LaHf2CuP4 (Cmcm) / r2SCAN meta-GGA / spectral reflectance R(λ) at 450 nm 51 % / spectral reflectance R(λ) at 550 nm 49 % / spectral reflectance R(λ) at 633 nm 48 % / spectral reflectance R(λ) at 650 nm 48 %
BaAu2Ge (I-4m2) / r2SCAN meta-GGA / spectral reflectance R(λ) at 450 nm 48 % / spectral reflectance R(λ) at 550 nm 48 % / spectral reflectance R(λ) at 633 nm 47 % / spectral reflectance R(λ) at 650 nm 47 %
GdB2C2 (P4/mbm) / r2SCAN meta-GGA / spectral reflectance R(λ) at 450 nm 23 % / spectral reflectance R(λ) at 550 nm 26 % / spectral reflectance R(λ) at 633 nm 33 % / spectral reflectance R(λ) at 650 nm 36 %
V4CrMn5 (P4/mmm) / r2SCAN meta-GGA / spectral reflectance R(λ) at 450 nm 45 % / spectral reflectance R(λ) at 550 nm 45 % / spectral reflectance R(λ) at 633 nm 50 % / spectral reflectance R(λ) at 650 nm 51 %
La6Mg23C (Fm-3m) / r2SCAN meta-GGA / spectral reflectance R(λ) at 450 nm 65 % / spectral reflectance R(λ) at 550 nm 69 % / spectral reflectance R(λ) at 633 nm 72 % / spectral reflectance R(λ) at 650 nm 72 %
LaRh3Bi (Imma) / r2SCAN meta-GGA / spectral reflectance R(λ) at 450 nm 51 % / spectral reflectance R(λ) at 550 nm 56 % / spectral reflectance R(λ) at 633 nm 58 % / spectral reflectance R(λ) at 650 nm 58 %
ZrNbAu2Ge4 (P4mm) / r2SCAN meta-GGA / spectral reflectance R(λ) at 450 nm 55 % / spectral reflectance R(λ) at 550 nm 59 % / spectral reflectance R(λ) at 633 nm 60 % / spectral reflectance R(λ) at 650 nm 60 %
Zr4IrPd (P4/mcc) / r2SCAN meta-GGA / spectral reflectance R(λ) at 450 nm 50 % / spectral reflectance R(λ) at 550 nm 58 % / spectral reflectance R(λ) at 633 nm 62 % / spectral reflectance R(λ) at 650 nm 61 %
Au7In3 (P-3c1) / r2SCAN meta-GGA / spectral reflectance R(λ) at 450 nm 72 % / spectral reflectance R(λ) at 550 nm 73 % / spectral reflectance R(λ) at 633 nm 73 % / spectral reflectance R(λ) at 650 nm 73 %
Sr6IrPt (Amm2) / r²SCAN+rVV10 / spectral reflectance R(λ) at 450 nm 41 % / spectral reflectance R(λ) at 550 nm 50 % / spectral reflectance R(λ) at 633 nm 53 % / spectral reflectance R(λ) at 650 nm 53 %
Co2MnGa (P4/mmm) / r2SCAN meta-GGA / spectral reflectance R(λ) at 450 nm 55 % / spectral reflectance R(λ) at 550 nm 46 % / spectral reflectance R(λ) at 633 nm 48 % / spectral reflectance R(λ) at 650 nm 48 %
Y3CuAl5 (P-62m) / r2SCAN meta-GGA / spectral reflectance R(λ) at 450 nm 52 % / spectral reflectance R(λ) at 550 nm 54 % / spectral reflectance R(λ) at 633 nm 56 % / spectral reflectance R(λ) at 650 nm 55 %
CeNiSn (Pnma) / r2SCAN meta-GGA / spectral reflectance R(λ) at 450 nm 44 % / spectral reflectance R(λ) at 550 nm 46 % / spectral reflectance R(λ) at 633 nm 51 % / spectral reflectance R(λ) at 650 nm 51 %
Ni3Zn2 (R-3m) / r2SCAN meta-GGA / spectral reflectance R(λ) at 450 nm 44 % / spectral reflectance R(λ) at 550 nm 54 % / spectral reflectance R(λ) at 633 nm 58 % / spectral reflectance R(λ) at 650 nm 58 %
Ca5Ag2Sn (I4/mcm) / r2SCAN meta-GGA / spectral reflectance R(λ) at 450 nm 49 % / spectral reflectance R(λ) at 550 nm 59 % / spectral reflectance R(λ) at 633 nm 61 % / spectral reflectance R(λ) at 650 nm 61 %
ordered Mg2.5Zn0.5Sn2 (P4/mmm) / r2SCAN meta-GGA / spectral reflectance R(λ) at 450 nm 76 % / spectral reflectance R(λ) at 550 nm 83 % / spectral reflectance R(λ) at 633 nm 85 % / spectral reflectance R(λ) at 650 nm 86 %